Simulation summary

Nd-doped wurtzite GaN with Nd on 25% of cation sites, σ = 0, single SQS configuration, Ga₃₆Nd₁₂N₄₈ by DFT-PBEsol (remark: not checked against measurements) → lattice constant a 3.367 Å, lattice constant c 5.358 Å
amorphous In-Zn oxide (In:Zn = 1:3), O atom (bonded to 1 In and 3 Zn; 2.80 Å from the defect) at interstitial H (charge +1; as a hydroxyl; nearest metals Zn at 2.3 Å, Zn at 2.3 Å, Zn at 2.5 Å, Zn at 2.5 Å and In at 2.6 Å) by LAK on r2SCAN geometries (remark: such values missed their lab check; a learned potential made the glass; the sign means little, as η is near 1) → quadrupole coupling C_Q of ¹⁷O -1.45 MHz